DFT results

Formula  Space group  Case  Method  Remark  Result
hexagonal La2O3  P-3m1  C on O's site, net spin 1 μB at charge +5 and 0 μB at charge +4, in a metastable form at charge +5  DFT (r2SCAN)  it has rearranged away from the named sites; one charge is never the lowest (negative U); an unsure charge correction; one charge would lose its carrier to a band; such values missed their lab check  1D effective phonon energy ħΩ, charge +5, +5/+4 CCD 24 meV; ΔE_rel at q = +4, initial geometry q = +5 1.44 eV; Huang–Rhys factor for lattice relaxation after the charge-state change +5 → +4, evaluated in charge state +4 40; 1D effective phonon energy ħΩ, charge +4, +5/+4 CCD 32 meV; photoluminescence linewidth at 0 K for recombination of a conduction-band electron with the defect in charge state +5 0.55 eV
one Mg adatom at the A step of Ir(111), the step with a square microfacet  -  -  transition-state theory on RPBE with r2SCAN+rVV10's prefactor  the same calculation in r2SCAN+rVV10 missed its lab check on barriers  rate constant k(25 °C) per path for descent of the step by hopping 7.4e+09 s⁻¹; rate constant k(100 °C) per path for descent of the step by hopping 2.5e+10 s⁻¹; rate constant k(250 °C) per path for descent of the step by hopping 9.6e+10 s⁻¹
C interstitial near the SiO2/4H-SiC(1-100) interface  -  bonded to 1 C + 2 Si at q = +2 and to 4 Si at q = -2, 4H-SiC, 6.2 Å from interface 2  hybrid DFT (HSE06)  one site in one model; the defect moves or rebonds away from this site; its depth differs with its charge; this method missed its lab check  E_t − E_v (-1/-2), 4H-SiC 2.92 eV; E_CBM − ε(-1/-2) in 4H-SiC 0.22 eV; (-1/-2) charge transition level above the VBM of amorphous SiO2 5.40 eV; conduction band minimum of amorphous SiO2 minus the (-1/-2) charge transition level 2.07 eV
GaN/Si3N4 heterostructure formed on the polar surfaces of GaN  -  N atom (bonded to 4 Ga at 1.91 to 2.00 Å; 2.3 Å from the defect's centre; 6.0 Å into the GaN from the interface at the N face (000-1) of GaN) at interstitial H (charge -1; 4.7 Å into the GaN from the interface at the N face (000-1) of GaN) in a stack  r2SCAN ΔSCF on HSE06 geometries  atoms' shifts narrowly missed their lab check; one small model of the interface  defect-induced shift in the N 1s binding energy of the same atom -0.61 eV
EtSH adsorbed on fluorinated bixbyite In2O3(111), with 10.1 F per nm²  -  adsorbed as the whole molecule, 0.56 per square nanometre  r2SCAN+rVV10  one of several forms of this termination  distortion energy of the surface on adsorption 0.33 eV; deformation energy of the adsorbate 0.02 eV; interaction energy between the deformed adsorbate and the deformed surface -1.69 eV; nonlocal vdW term of the adsorption energy -0.29 eV
F interstitial close to the Si(001)/Si4O5N2 interface  -  amorphous Si4O5N2 layer, 0.6 Å away from interface 2, bonded to 1 silicon atom(s) when the charge is +1 and 1 when it is -1  TASK  one site in one model; one charge is only metastable; includes a wider rearrangement of the stack; its rebonding leaves an atom further out short of a bond; the defect moves or rebonds away from this site; the same calculation in HSE06 missed its lab check  thermodynamic transition level ε(0/-1) relative to the Si valence band maximum 1.04 eV
trigonal divanadium nitride (V2N)  P-31m  vanadium-site Sb  DFT (r2SCAN)  not checked against measurements  defect formation energy of dissolved Sb, chemical potentials fixed by bulk Sb and bulk V 5.21 eV
the aqueous cleavage of the Sn-O bond of Sn(CH3)(OH)2-OSn(OH)2CH3 (a cluster model of a tin-oxo resist) by HO2⁻ (keeping its O-O bond)  -  3 further explicit waters, etchant at 1 mol/L, a path on which the metal first binds the new group  ωB97M-V/C-PCM//B3LYP-D4  this method missed its lab check; the change with temperature is unreliable; a lower path may exist; the metal has fewer neighbors than in many solids, so may react far more easily than its film; the metal may hold too few waters; ωB97M-V's barriers on metals are below measured ones; forms with a further bridge, which can be much lower, were left out  lg(k/s⁻¹) per bond from Eyring theory at 80 °C and c(etchant) = 1 mol/L 7.5
bare GaN(10-10)  -  Si atom (in C6H16NSi; bonded to 2 H and N, and to N of the surface) of reacted SiH3(NiPr2) (split into C6H16NSi (on Ga and N) and H (on Ga)), coverage 1.01 per nm²  r2SCAN ΔSCF on r2SCAN+rVV10 geometries  not checked against measurements; other products may be lower  Si 2p3/2 BE shift from the gas-phase SiH3(NiPr2) value for Si with bonds to 3 H and N -0.12 eV; ΔE_i of the Si 2p3/2 level w.r.t. Si bonded to 3 H and N in gaseous SiH3(NiPr2) 1.48 eV; final-state part of the Si 2p3/2 binding-energy shift vs. Si bonded to 3 H and N in gas-phase SiH3(NiPr2) -1.60 eV
Ge(100)-2×1 with the dangling bond of every dimer atom saturated by one H  -  etch step (*Ge)2(*GeH)GeBr + HCl(g) → (*Ge)2GeBrCl + *GeH2 (HCl breaking the Ge-Ge dimer bond), 1.28 nm² surface cell  r2SCAN+rVV10  this method missed its lab check on barriers; a lower path may exist  E(TS) − E(adsorbed reactants) 1.49 eV; transition-state energy relative to the separated reactants 1.23 eV; reverse barrier 1.15 eV
OH- and H-passivated Si(100)-2×1 (one of each per dimer, OH lining one side of the row and H the other)  -  surface Si atom (bonded to H and 2 Si, and to C of the adsorbate; 1.4 Å below the adsorbate-free surface's top heavy atom) beside reacted CH2 (inserted into a surface Si-Si bond), θ = 0.85 nm⁻²  PBEsol ΔSCF on r2SCAN+rVV10 geometries  the surface is metastable, as it has a lower form; other products may be lower  Si 2p3/2 binding energy (referenced to the vacuum level of the adsorbate-free surface, calibrated to one measured line) 104.15 eV; Si 2p3/2 binding energy shift relative to the substrate peak 0.44 eV
second transition state in the aqueous cleavage of the Si-O bond of SiF3-OPO(OH)2 (a cluster model of phosphosilicate glass) by H3PO4  -  3 further explicit waters, etchant at 1 mol/L, associative path; at this point: Si-O breaks and 2 H transfers  B3LYP-D4/C-PCM  -  interatomic distance r(Si-O) for the bond to the departing group 2.287 Å; magnitude of the imaginary frequency ν‡ 176 cm-1
the first transition state in the aqueous cleavage of the Si-H bond of SiH(SiH3)F-H (a cluster model of silicon) by HF  -  3 further explicit waters, etchant at 1 mol/L, associative path; at this point: Si-F forms and H transfer  B3LYP-D4/C-PCM  -  interatomic distance r(Si-H) for the bond to the departing group 1.478 Å; magnitude of the imaginary frequency ν‡ 66 cm-1; r(Si–F, forming) 2.424 Å; forming bond–leaving group bond angle 78 degrees
rhombohedral LaAlO3  R-3c  interstitial H, net spin 1 μB at charge 0 and 0 μB at charge -1  HISS  one charge is never the lowest (negative U)  configuration-coordinate difference ΔQ between the q = 0 and q = -1 equilibrium geometries 2.39 amu^½ Å; largest atomic displacement between the 0 and -1 charge states 0.72 Å
amorphous Hf2Si2O5N2  -  reaction Si-N + H2 → Si-H + H-N of one molecule with one Si-N bond, at one 1.69 Å bond picked as typical, with the attacked Si bonded to 2 O and 2 N, and the leaving N to 3 Si at angles of 120° and 151° to the bond  PBE0-D3(BJ) on r2SCAN+rVV10 geometries  barely checked against measurements; a learned potential made the glass; other bonds change too; probably about 0.2 eV too low, to judge by coupled cluster on molecules; the search is unsure in glasses with a metal; the attacked bond doesn't fully break  energy of the transition state with respect to the separated reactants (free molecule and glass) 2.59 eV; ΔE‡ relative to the molecule's lowest minimum beside the bond 2.90 eV
aqueous cleavage of the Si-O bond of SiF-O at a corner of the cube Si8O12, whose other corners bear H (a cluster model of SiO2) by F⁻  -  extra explicit waters: 3, etchant: 1 M, mechanism: associative  r2SCAN-D4/SMD//B3LYP-D4  this method missed its lab check  relative Gibbs energy of the pre-reactive complex (25 °C, separated reactants as zero) 33.4 kJ mol⁻¹; ΔG_TS1 relative to the sum of the isolated reactants (Si–F bond making, T = 25 °C) 37.5 kJ mol⁻¹; ΔG(INT) vs. separated reactants (adduct, 25 °C) 16.0 kJ mol⁻¹; G_rel(TS2) at 25 °C (Si–O bond rupture, isolated reactants = 0) 58.3 kJ mol⁻¹; Gibbs free energy of the product complex relative to the separated reactants at 25 °C 1.4 kJ mol⁻¹
solid Tl(C12H28NP2S2) (C12H28NP2S2 has SMILES CC(C)P(=S)(N=P([S-])(C(C)C)C(C)C)C(C)C)  -  molecular crystal, sp. gr. P-1, Z(primitive) = 2  rev-vdW-DF2  this method missed its lab check on differences between like compounds  change in zero-point vibrational energy (ZPVE) upon sublimation -2.3 kJ mol⁻¹
N-vacancy–2H complex near the interface of an Al2SiO5 overlayer on GaN(0001)  -  1.5 Å into the GaN from its (0001) gallium-face interface with Al2SiO5 (interface 1)  HISS  one site in one model; the defect moves or rebonds away from this site; its depth differs with its charge; not checked against measurements  E_B (positive = exothermic binding) from 2 atomic H, same charge +1 on both sides of the reaction 4.51 eV
rock salt Al0.67Sc0.33N with Ca on 4.17% of the cation sites and Ti on 4.17% of the cation sites  -  stress-free, one quasi-random Al28Sc16Ti2Ca2N48 cell  HSE06 on r2SCAN+rVV10 geometries  this method missed its lab check  calculated VBM–CBM gap (counting any defect levels) 2.02 eV
zinc blende carborundum  -  Si self-interstitial, μ_tot(q = +1) = 1 μB, μ_tot(q = 0) = 0 μB  HISS  one charge is never the lowest (negative U); such values missed their lab check  vertical emission energy for radiative electron capture at charge state +1 0.52 eV; E_opt (vertical), electron photoionization to the conduction band from charge 0 1.22 eV; E_em for hole capture at q = 0 (vertical, if radiative) 1.54 eV; vertical excitation energy from the VBM to the defect level, initial charge state +1 2.23 eV
WS2/Al2Se3 heterobilayer with polar α-In2Se3-type Al2Se3  -  commensurate 2×2/√3×√3 heterobilayer, twist angle 30°, strain applied to the polar layer, whose dipole points away from WS2 on its 6-fold coordinated face  rev-vdW-DF2  not checked against measurements; sensitive to the choice of valence shells  binding energy between the layers 16.66 meV Å⁻²; interlayer distance between facing atomic planes 3.400 Å
YCoSi2  Cmcm  -  hybrid DFT (HSE06)  not checked against measurements  specific Sharvin conductance, (001) plane 0.745 ×10¹⁵ S/m²; specific Sharvin conductance, (100) plane 0.625 ×10¹⁵ S/m²; specific Sharvin conductance, (010) plane 0.307 ×10¹⁵ S/m²; specific Sharvin conductance, (110) plane 0.614 ×10¹⁵ S/m²; specific Sharvin conductance, (101) plane 0.690 ×10¹⁵ S/m²; specific Sharvin conductance, (011) plane 0.730 ×10¹⁵ S/m²
a single Co adatom on Mo(110) with Ti in a quarter of its top layer  -  -  transition-state theory on r2SCAN+rVV10  not checked against measurements; functionals disagree on its spin; the added element's arrangement is assumed  per-path rate constant for hopping in the lowest-barrier direction at 25 °C 320 s⁻¹; per-path rate constant for hopping in the lowest-barrier direction at 100 °C 31000 s⁻¹; per-path rate constant for hopping in the lowest-barrier direction at 250 °C 5.8e+06 s⁻¹; per-path rate constant for hopping in the lowest-barrier direction at 400 °C 1.1e+08 s⁻¹
ordered Hf0.5Zr0.5O2  P-1  Ti in an interstitial position, atomically ordered alloy  DD-RSH-CAM  a lower state may be missing; less sure for a partly filled d or f shell; the carriers may be the host's own; a charge may not be stable; this method missed its lab check  ε(-/2-) − E_v 6.10 eV; E_c − ε(-/2-) 0.43 eV
SiHCl3* → SiCl3* + H* on Ni/Si-terminated NiSi(111) with 1.9 Cp/nm² preadsorbed  -  surface cell area 1.54 nm²  rev-vdW-DF2  this method missed its lab check on clean surfaces' barriers; the saddle is mainly another motion than the bond's breaking; the clean surface's cell may differ in width  difference in gas-referenced transition-state energy between the covered and clean surfaces (covered − clean) -0.13 eV
decomposition of HF* to F* and H* on the (10-12) surface of TaSi2, Si-terminated and precovered with 19.6 F per nm²  -  surface cell area 1.53 nm²  RPBE//rev-vdW-DF2  the layer has a lower arrangement that the search missed; the surface itself rearranges; counts from the reactant's rearranged layer; the top may be too high, as its layer is in a higher form than the reactant's; may include a further rebuilding of the surface; a lower path, on which other bonds change too, may exist  TS energy vs. gas-phase reactant 2.25 eV
pristine (10-10) surface of wurtzite ZnO  -  ordered monolayer of C6H6O (R-OH → RO* + H*, R = phenyl, H* on a surface anion), 3.98 molecules/nm², 2 per cell  rev-vdW-DF2  -  average number of bonds between adsorbate and surface, N_b 1.5 per molecule; mean molecule–substrate oxygen–zinc bond distance 1.95 Å; bond distance between the adsorbate C and the surface Zn 2.23 Å
cubic boron nitride (BN)  F-43m  pair made of B-site C and N-site S, charge +1, C3v symmetry, atom: the defect's C, with 3 N and 1 S as neighbours  DFT (r2SCAN)  -  single-atom spring constant k_max along the stiffest direction with all other atoms clamped 43.5 eV/Å²; on-site force constant along the intermediate principal axis (all other atoms fixed) 42.9 eV/Å²; lowest eigenvalue of the single-atom Hessian (all other atoms frozen) 19.0 eV/Å²
amorphous In-Ga-Zn oxide (In:Ga:Zn = 2:1:3)  -  O atom (bonded to 1 In and 2 Ga at 1.80 to 2.09 Å), defect-free, quenched sample 6  DFT (r2SCAN)  such values missed their lab check; a learned potential made the glass  ¹⁷O quadrupole coupling C_Q (eQV_zz/h) 5.00 MHz; EFG tensor asymmetry 0.08
α-cristobalite SiO2(101) surface with 4.9 single silanol groups per nm²  -  band of the O-H stretch of weakly hydrogen-bonded OH bonded to Si (the higher in wavenumber of 2 such; one mode per cell) at the reacting site before the step O-SiMe3* + AlMe2(OiPr) → O-AlMe(OiPr)* + SiMe4 (earlier: SiMe3(NMe2) binds at O-H and loses NMe2 as HNMe2), cell area 1.6 nm²  DFT-PBEsol  not checked against measurements; rough, from few k-points  per-cell infrared absorption intensity summed over x and y in the surface plane 420 km/mol
a-InZnO (In:Zn = 1:1)  -  O atom (bonded to 2 In and 2 Zn; 3.41 Å from the defect) at an O vacancy holding one H (charge +1; as H on metal; the missing O was bonded to 1 In and 2 Zn; nearest metals Zn at 1.7 Å, Zn at 1.9 Å, In at 2.2 Å, Zn at 3.3 Å and Zn at 3.5 Å)  LAK on r2SCAN geometries  such values missed their lab check; a learned potential made the glass  ¹⁷O quadrupole coupling C_Q (eQV_zz/h) 2.33 MHz
Al2O3  R-3c  (10-11) surface, corundum-type structure, 15.7 Å slab, with a stepped cut in a cell of 5.13 × 8.46 Å at 95°, for the Al atom 0.74 Å below the outermost atom  DFT (r2SCAN)  -  Bader charge 2.47 e; minimum Al-O distance 1.694 Å